crystal, space group, system, method, result
ScRh2NiB, P4/mmm, -1.5% biaxial strain in the (110) plane, TPSS, theoretical E_gap 0.00 eV
ordered Sn0.5Si0.5O2, No. 1, -, MACE-MPA-0+D3(BJ) (machine-learned potential), formation energy -2.22 eV atom⁻¹